DFT results

orthorhombic PbCrO₃ (Pnma, No. 62) by a test of r2SCAN+U's magnetic order (no splitting calculated) => mean altermagnetic splitting in HSE06 0.000 eV
CaPt2Ge2 (P4/nmm) by r²SCAN => volume 18.8 Å³ per atom
rhombohedral Sr₂PI (R-3m, No. 166) by r2SCAN+rVV10 => density 4.05 g/cm³, energy above competing phases -75 meV/atom, cohesive energy 3.90 eV/atom
NaAgZn2F6 (Fm-3m) by r²SCAN => magnetic moment 0.00 μB per atom
orthorhombic uranium by r²SCAN => density 20.17 g/cm³, energy above competing phases 0 meV/atom, cohesive energy 5.46 eV/atom, states at Fermi level 1.90 per eV per atom; vs experimental value: density = 19 g/cm³ (approximate), cohesive energy = 536 kJ/mol (atomisation enthalpy)
rhombohedral cesium zinc borate fluoride (R32, No. 155) by r2SCAN+rVV10, from the elastic constants => longitudinal sound speed of a polycrystal 3.57 km/s, shear sound speed of a polycrystal 1.99 km/s, Debye temperature from the elastic constants 210 K
tetragonal Ag₂HgSnS₄ (I-4, No. 82) by DD-r2SCANH with spin-orbit coupling => calculated band gap 1.12 eV; vs experimental value: Ag2HgSnS4 (orthorhombic): band gap = 1.45 eV (77 K)
CaNiSi2 (Cmcm) by GGA-PBE => volume 17.0 Å³ per atom
rhombohedral Gd₃Mg₂Au₅ (R-3m, No. 166) by r2SCAN+rVV10 => volume 21.3 Å³ per atom
tetragonal CsCrH₂ (I-42d, No. 122) by r2SCAN+rVV10 => calculated least direct gap 2.14 eV
GdPd2Cd (Fm-3m) by r²SCAN => density 10.31 g/cm³, energy above competing phases 22 meV/atom, cohesive energy 4.02 eV/atom, states at Fermi level 0.49 per eV per atom
irarsite (IrAsS) (P213) by HSE => calculated band gap 2.46 eV
orthorhombic PrRh₂B₂ (Fddd, No. 70), nonmagnetic calculation by GGA-PBE => volume 15.0 Å³ per atom
orthorhombic Cs₂NaCuCl₄ (Fddd, No. 70) by GGA-PBE => magnetic moment 0.00 μB per atom
hexagonal KMo₃Te₃ (P6₃/m, No. 176) by r²SCAN => magnetic moment 0.00 μB per atom
monoclinic KFeN₂ (C2/c, No. 15) by r²SCAN => density 3.06 g/cm³, cohesive energy 3.84 eV/atom
TaOBr3 (P42/mnm) by r2SCAN+rVV10 => calculated least direct gap 2.56 eV
NaCa3RuO6 (R-3c) by r²SCAN => magnetic moment 0.00 μB per atom
hexagonal RbK₂Cd₃Sb₃ (P-62m, No. 189), element: K by PBEsol, harmonic => root-mean-square displacement of K along one axis at 298 K by PBEsol 0.185 Å
monoclinic Li₅AlTe₄ (P2₁/m, No. 11) by PBE+D3 => magnetic moment 0.00 μB per atom
monoclinic sodium cobalt silicate by r²SCAN => formation energy -2.19 eV per atom
monoclinic CsCuMnF₆ (C2/c, No. 15) by a test of r2SCAN's magnetic order (no splitting calculated) => mean altermagnetic splitting in HSE06 0.000 eV
rhombohedral NaYMn₂O₆ (R32, No. 155) by a study of an altermagnet's splitting in HSE06 (with r2SCAN's k-mesh correction) (remark: from a coarse k-mesh) => mean altermagnetic splitting in HSE06 0.031 eV
rhombohedral Co₃FeS₈ (R-3, No. 148) by r²SCAN => formation energy -0.05 eV per atom
LuSnSbO6 (P312) by r²SCAN => volume 12.7 Å³ per atom
anti-Ruddlesden-Popper Ca₄P₂O by r2SCANh => magnetic moment 0.00 μB per atom
rhombohedral YCu₃Te₃ (R-3, No. 148) by HSE => calculated least direct gap 1.78 eV; vs experimental value: YCu3Te3 (trigonal, P-3): band gap = 0.72 eV (thermal gap from conductivity)
monoclinic ZnMn₃CrS₅ (C2, No. 5) by r²SCAN => largest atomic moment 4.13 μB, magnetisation 0.00 T, lead of parallel spins over the best other order -148 meV per magnetic atom
tetragonal yttrium oxyfluoride (I-4m2, No. 119) by TASK => calculated excess of the least direct gap over the band gap in TASK 0.40 eV
orthorhombic VCr₂Ge₂ (Pbcm, No. 57) by r²SCAN => largest atomic moment 2.96 μB, magnetisation 0.00 T, size of the spin polarisation at Fermi level 0.0 %, lead of parallel spins over the best other order -211.8 meV per magnetic atom
tetragonal Rb₃CuC₄ (I4/mmm, No. 139) by HSE => calculated band gap 3.48 eV
monoclinic potassium hexabromostannate (Pc, No. 7) by r2SCAN+rVV10 => density 3.57 g/cm³, energy above competing phases 81 meV/atom, cohesive energy 2.86 eV/atom; vs experimental value: K2SnBr6 (phase not stated): density = 3.783 g/cm³